Calculated properties

Within DD-PBE0 on HSE06 geometries, a complex of a substitutional Hf impurity at the Al site and an Al vacancy defect (Hf_Al–Vac_Al) in aluminium nitride (AlN) (charge -1, spin 1/2, about C1 symmetry, nucleus: Al with 4 N at 1.88 to 1.90 Å, 4.6 Å from the atom with the most spin) (remark: the isotropic part lacks core polarization) is found to have an isotropic ²⁷Al hyperfine coupling a of 5.61 MHz and an axial ²⁷Al hyperfine coupling b (A∥ = a + 2b) of 1.10 MHz.